DFT results

1. amorphous In-Ga-Zn oxide (In:Ga:Zn = 1:3:6), O atom (bonded to 1 Ga and 3 Zn at 1.95 to 2.09 Å), defect-free, quenched sample 4: HSE06 on r²SCAN geometries (remark: such values missed their lab check; a learned potential made the glass) quadrupole coupling C_Q of ¹⁷O 4.72 MHz
2. non-crystalline InGaZnO4, O atom (bonded to 2 Ga and 2 Zn; 2.44 Å from the defect) at interstitial H (charge +1; as a hydroxyl; nearest metals Zn at 2.3 Å, Zn at 2.3 Å, Zn at 2.5 Å, In at 2.6 Å and Ga at 2.9 Å): HSE06 on r²SCAN geometries (remark: such values missed their lab check; a learned potential made the glass) quadrupole coupling C_Q of ¹⁷O 4.39 MHz
3. amorphous oxide of In and Zn in the atomic ratio 1:3, O atom (bonded to 1 In and 2 Zn; 3.56 Å from the defect) at interstitial H (charge -1; as H on metal; nearest metals Zn at 1.7 Å, Zn at 1.7 Å, Zn at 2.9 Å, In at 2.9 Å and Zn at 3.1 Å): LAK on r²SCAN geometries (remark: such values missed their lab check; a learned potential made the glass; usually not the lowest form at this charge) quadrupole coupling C_Q of ¹⁷O 3.40 MHz
4. amorphous 2:1:1 indium-gallium-zinc oxide, O atom (bonded to 2 In and 2 Zn at 1.91 to 2.28 Å), quenched sample no. 1, free of defects: r²SCAN with semicore states (remark: such values missed their lab check; a learned potential made the glass; the sign means little, as η is near 1) quadrupole coupling C_Q of ¹⁷O 2.18 MHz
5. amorphous 2:2:1 indium-gallium-zinc oxide, O atom (bonded to 1 In, 1 Ga and 1 Zn at 1.82 to 2.13 Å), quenched sample no. 1, free of defects: LAK on r²SCAN geometries (remark: such values missed their lab check; a learned potential made the glass) quadrupole coupling C_Q of ¹⁷O 4.81 MHz
6. amorphous In-Ga-Zn oxide (In:Ga:Zn = 2:1:2), O atom (bonded to 2 In, 1 Ga and 1 Zn; 3.92 Å from the defect) at interstitial H (charge +1; as a hydroxyl; nearest metals In at 2.5 Å, Zn at 2.7 Å, In at 2.8 Å, Ga at 2.9 Å and In at 3.1 Å): r2SCAN meta-GGA (remark: such values missed their lab check; a learned potential made the glass; the sign means little, as η is near 1) quadrupole coupling C_Q of ¹⁷O 3.02 MHz, field-gradient asymmetry η 0.96
7. amorphous 1:2:1 indium-gallium-zinc oxide, O atom (bonded to 2 In and 2 Ga at 1.87 to 2.48 Å), quenched sample no. 1, free of defects: r²SCAN with semicore states (remark: such values missed their lab check; a learned potential made the glass) quadrupole coupling C_Q of ¹⁷O 2.70 MHz
8. amorphous 3:1:2 indium-gallium-zinc oxide, O atom (bonded to 3 In and 1 Zn at 2.06 to 2.24 Å), quenched sample no. 1, free of defects: LAK on r²SCAN geometries (remark: such values missed their lab check; a learned potential made the glass; the sign means little, as η is near 1) quadrupole coupling C_Q of ¹⁷O 1.19 MHz
9. amorphous Ga2O3, O atom (bonded to 3 Ga at 1.84 to 2.01 Å) (the lower in coupling of 2 such), defect-free, quenched sample 3: r2SCAN meta-GGA (remark: such values missed their lab check; a learned potential made the glass) quadrupole coupling C_Q of ¹⁷O 5.06 MHz, field-gradient asymmetry η 0.45
10. amorphous In-Ga-Zn oxide (In:Ga:Zn = 2:1:3), O atom (bonded to 1 In, 1 Ga and 2 Zn at 1.87 to 2.45 Å), defect-free, quenched sample 2: HSE06 on r²SCAN geometries (remark: such values missed their lab check; a learned potential made the glass; the sign means little, as η is near 1) quadrupole coupling C_Q of ¹⁷O -4.60 MHz
11. amorphous 3:1:1 indium-gallium-zinc oxide, O atom (bonded to 3 In and 1 Ga at 1.86 to 2.57 Å), quenched sample no. 4, free of defects: LAK on r²SCAN geometries (remark: such values missed their lab check; a learned potential made the glass) quadrupole coupling C_Q of ¹⁷O 2.76 MHz
12. amorphous oxide of In and Ga in the atomic ratio 1:2, O atom (bonded to 3 Ga at 1.84 to 1.98 Å), quenched sample no. 1, free of defects: r²SCAN with semicore states (remark: such values missed their lab check; a learned potential made the glass) quadrupole coupling C_Q of ¹⁷O 3.96 MHz